First-principles data

| crystal | symmetry | method | result |
|---|---|---|---|
| Cr6RuIr5 | Immm | r2SCAN | calculated E_gap 0.00 eV |
| SrNi₆Ga₄ intermetallic | P6̄m2 | r2SCAN | average volume per atom 14.0 Å³ per atom |
| bismuth indium gallium sulfide BiIn₂GaS₆ | P2₁/m | HSE06 | calculated E_gap 2.72 eV |
| FePd₆Ga intermetallic | P4/mmm | r2SCAN | number of electrons in occupied 3d states per Fe atom 6.3; E_F-referenced center of mass of the occupied Fe 3d partial DOS -4.08 eV; number of electrons in occupied 4d states per Pd atom 9.3; E_F-referenced center of mass of the occupied Pd 4d partial DOS -2.84 eV; number of electrons in occupied 4s states per Ga atom 1.2; E_F-referenced center of mass of the occupied Ga 4s partial DOS -6.53 eV |
| Na₂TlIn₆ intermetallic | R3̄m | r2SCAN | Bader volume averaged over Na sites 10.1 Å³; Bader volume averaged over Tl sites 29.5 Å³; Bader volume averaged over In sites 31.8 Å³ |
| Ca₅Au₂Cd intermetallic | I4/mcm | r2SCAN | lightness in the CIE L*a*b* color space 89; CIELAB a* -1; b* coordinate in CIELAB colour space 1; C*_ab 1 |
| Sr₂CuAu₃Ga₄ intermetallic | P4̄m2 | r2SCAN | Bader volume averaged over Sr sites 18.8 Å³; Bader volume averaged over Cu sites 18.0 Å³; Bader volume averaged over Au sites 27.5 Å³; Bader volume averaged over Ga sites 17.5 Å³ |
| C₂₄H₂₀AlCl₄P | I4̄ | r2SCAN+rVV10 | CBM effective mass 7.60 m_e |
| nickel gallium germanide Ni₆GaGe | P4/mmm | r2SCAN | number of electrons in occupied 4s states per Ge atom 1.5; E_F-referenced center of mass of the occupied Ge 4s partial DOS -9.71 eV; number of electrons in occupied 4p states per Ge atom 3.0; E_F-referenced center of mass of the occupied Ge 4p partial DOS -4.94 eV |
| Y4TiO4Se4 | C2/m | r2SCAN | number of electrons in occupied 4d states per Y atom 1.4; occupied Y 4d band center relative to the valence band maximum -3.43 eV; number of electrons in occupied 3d states per Ti atom 2.2; occupied Ti 3d band center relative to the valence band maximum -3.30 eV; number of electrons in occupied 2p states per O atom 4.9; occupied O 2p band center relative to the valence band maximum -3.85 eV |
| Sc4Ru3Ga | R-3m | r2SCAN | average volume per atom 16.8 Å³ per atom |
| palladium silver selenide Pd₂AgSe | Cmcm | r2SCAN | 450 nm reflectance 53 %; 550 nm reflectance 52 %; 633 nm reflectance 53 %; 650 nm reflectance 54 % |